DFT results

According to WC, ordered In₀.₅Al₀.₂₅Ga₀.₂₅P₀.₇₅As₀.₂₅ in Amm2 has a calculated band gap of 0.70 eV.
According to Stillinger-Weber (force field), ordered ZnS₀.₆Te₀.₄ in C2 has a bulk modulus of 88 GPa.